{"formula": "Pt3PdGeSi3", "sg": "Pm", "case": "+3% biaxial strain in the (010) plane, other dimensions held", "xc": "DFT (PBE)", "mean distance to the nearest neighbour [Å]": 2.472, "shortest distance from Ge to its first shell of neighbours [Å]": 2.554, "longest distance from Ge to its first shell of neighbours [Å]": 3.032}
{"formula": "hexagonal MnNiGe", "sg": "No. 194", "case": "(0001)-plane biaxial strain: -3%, cell clamped out of plane", "xc": "DFT (PBE)", "mean distance to the nearest neighbour [Å]": 2.402, "shortest distance from Ge to its first shell of neighbours [Å]": 2.288, "longest distance from Ge to its first shell of neighbours [Å]": 2.639}
{"formula": "Ga₅AlN₆ (gallium aluminum nitride)", "sg": "No. 157", "case": "(0001)-plane biaxial strain: +4.5%, cell clamped out of plane", "xc": "DFT (PBEsol)", "mean distance to the nearest neighbour [Å]": 1.968, "shortest distance from Al to its first shell of neighbours [Å]": 1.927, "longest distance from Al to its first shell of neighbours [Å]": 1.959}
{"formula": "GeSe", "case": "sheet, +0.75% biaxial strain in its plane", "xc": "DFT (PBE)", "mean distance to the nearest neighbour [Å]": 2.536, "height between the outermost atoms [Å]": 2.597, "shortest distance from Se to its first shell of neighbours [Å]": 2.536, "longest distance from Se to its first shell of neighbours [Å]": 2.671}